Calculated properties

rev-vdW-DF2 gives an ordered monolayer of the phosphonic acid C10H6F17O3P (R-PO(OH)2 → RPO3* + H2, R = 1H,1H,2H,2H-perfluorodecyl) on pristine (111) facet of Rh (3.22 × 10¹⁴ molecules/cm², 2 per cell) a number of gauche bonds in the tails of 0 per cell, a mean number of bonds to the surface of 3 per molecule and a mean bond length from the molecule's O to the surface's Rh of 2.05 Å.
rev-vdW-DF2 gives an ordered monolayer of the amine C8H19N (R-NH2 → RNH2*, R = octyl) on bare TiC(100) (3.57 molecules per nm², 1 per cell) a number of gauche bonds in the tails of 0 per cell, a mean number of bonds to the surface of 1 per molecule and a bond length from the molecule's N to the surface's Ti of 2.33 Å.
rev-vdW-DF2 predicts that an ordered monolayer of the phosphonic acid C11H26NO3P (R-PO(OH)2 → RPO3H* + ½ H2, R = 11-aminoundecyl) on pristine (111) facet of Ir (5.24 × 10¹⁴ molecules/cm², 1 per cell) has a number of gauche bonds in the tails of 0 per cell, a mean number of bonds to the surface of 2 per molecule and a mean bond length from the molecule's O to the surface's Ir of 2.17 Å.
rev-vdW-DF2 gives an ordered monolayer of the phosphonic acid C12H24F3O3P (R-PO(OH)2 → RPO3H* + ½ H2, R = 12,12,12-trifluorododecyl) on pristine (110) facet of Ta (3.26 × 10¹⁴ molecules/cm², 1 per cell) a number of gauche bonds in the tails of 0 per cell, a mean number of bonds to the surface of 4 per molecule and a mean bond length from the molecule's O to the surface's Ta of 2.27 Å.
rev-vdW-DF2 gives an ordered monolayer of the phosphonic acid C12H24F3O3P (R-PO(OH)2 → RPO3H* + ½ H2, R = 12,12,12-trifluorododecyl) on bare NiAl(110) surface (3.46 × 10¹⁴ molecules/cm², 2 per cell) a number of gauche bonds in the tails of 0 per cell, a mean number of bonds to the surface of 2 per molecule and a mean bond length from the molecule's O to the surface's Al of 1.90 Å.
rev-vdW-DF2 predicts that an ordered monolayer of the amine C18H39N (R-NH2 → RNH2*, R = octadecyl) on bare GaN(10-10) surface (3.04 × 10¹⁴ molecules/cm², 1 per cell) (remark: protons moved, so the layer isn't quite the equation's product) has a number of gauche bonds in the tails of 0 per cell, a mean number of bonds to the surface of 1 per molecule and a bond length from the molecule's N to the surface's Ga of 1.89 Å.
rev-vdW-DF2 gives an ordered monolayer of the amine C18H39N (R-NH2 → RNH2*, R = octadecyl) on bare RuAl(110) surface (3.19 × 10¹⁴ molecules/cm², 2 per cell) (remark: r2SCAN+rVV10's magnetism here may be an artefact) a number of gauche bonds in the tails of 0 per cell, a mean number of bonds to the surface of 1 per molecule and a mean bond length from the molecule's N to the surface's Ru of 2.25 Å.
rev-vdW-DF2 gives an ordered monolayer of the thiol C8H18S (R-SH → RS* + H*, R = octyl, H* on a surface anion) on unmodified ZrO2(001) in the monoclinic phase (2.48 × 10¹⁴ molecules/cm², 2 per cell) (remark: includes a rearrangement of the surface) a number of gauche bonds in the tails of 0 per cell, a mean number of bonds to the surface of 2 per molecule and a mean bond length from the molecule's S to the surface's Zr of 2.88 Å.